{"compound": "Sn₂Nb₂O₇", "space_group": "Pbcn", "method": "HSE06", "computed smallest direct band-gap energy Eg,dir [eV]": 2.87, "theoretical density [g/cm3]": 5.26}
{"compound": "AlB2-type YSi₂", "method": "r²SCAN+rVV10", "theoretical density [g/cm3]": 4.24, "energy relative to competing phases [meV/atom]": 91, "cohesive energy (E_coh) [eV atom⁻¹]": 5.24, "density of states at the Fermi level [per eV per atom]": 0.61, "experimental value": "density 4.265 g/cm³ (hexagonal, X-ray)"}